Calculated properties

formula, space group, system, functional, result
Ta4NbMo3, Pmmm, "neutral Nb(Ta) (next to 6 Mo, 2 Nb and 6 Ta), 32-site supercell", r²SCAN, average outward movement of the atoms coordinating the defect site 0.001 Å; largest displacement magnitude among host-lattice atoms 0.011 Å
(11-20)-oriented AgIn3 surface, P-6m2, t_film = 4.8 Å, GGA-PBEsol, mean density of states in a window of roughly ±0.2 eV centred on EF 0.473 states/eV per atom